Computed values

Within LDA (VWN), Co6TiSi6 in P6/mmm is found to have a near-Fermi-level density of states (DOS, window half-width ≈ 0.4 eV) of 0.657 states/eV per atom.

Within BLYP, neutral V(Ta) in MoTaN2 in P-3m1 (simulation box of 36 atoms) is found to have a near-Fermi-level density of states (DOS, window half-width ≈ 0.4 eV) of 0.324 states/eV per atom.

AgLi3Cl3Br (100) in I4mm (7.8-Å-thick slab) was studied in PBE, where its surface energy per unit area equals 0.1 J m⁻².

Within vdW-DF-cx, ordered Ge0.5Si0.5O2 (110) in C2221 (10.2-Å-thick slab) is found to have an ionisation energy of 8.4 eV.

Within PBEsol, the (001) surface of ZrSi2 in Fddd (6.7 Å film) is found to have a work function φ of 3.6 eV. Measurements on ZrSi2 (Cmcm) find a work function of 3.9 eV.

NiCo2Fe3 in P2/m was studied in PBE, where its average volume per atom equals 12 Å3/atom.

Within PW91, PbSnTa6 in Pm-3 (remark: doubtful: the average over energy may be far from the value at the Fermi level itself, and can even change the other way) is found to have a near-Fermi-level density of states (DOS, window half-width ≈ 0.4 eV) of 0.904 states/eV per atom.

Within PBE+D3(BJ), neutral Cu(i) in NbSSe in P3m1 (supercell size: 36 atoms, reference: pure elements) is found to have an E_f of -0.5 eV.

Within r2SCAN, gallium telluride in I4/mcm is found to have a computed band gap of 0.2 eV. When GaTe (layered, C2/m) is measured, the band gap is 1.66 eV (300 K).

Ti2Hf3Ta3Si8 in Pmm2 was studied in r2SCAN (remark: doubtful: it includes the strain energy of another functional's geometry), where its ΔEf equals -0.4 eV per atom.

Within PBEsol, a (10-10) film of Ta2C (about 8 Å thick, with V for the outermost Ta) is found to have a nearest-neighbor distance averaged over all atoms of 2.094 Å, a thickness t measured between outermost atomic centres of 6.307 Å and a distance from a substituent to the closest unsubstituted atom of the slab of 1.993 Å.

NbTaLi2O6 in R-3 was studied in vdW-DF-C09, where its hole effective mass (harmonic mean over directions) equals 1.686 m0.

Within PBE, ZrHfGeSiO8 in I-4 (remark: doubtful) is found to have an electron effective mass of 1.54 m0.

IrAsI in P3m1 was studied in PBE+D3(BJ) (remark: doubtful), where its unit-cell edge length c equals 5.350 Å.

Within PBE, the (001) surface of Zn2As3I in C2/c (15.4 Å film) is found to have a computed band gap of 0.0 eV.

LiMnVO4 in Cmcm was studied in r2SCAN (remark: not the ground state), where its largest single-site spin moment (m_max) equals 4.078 μB.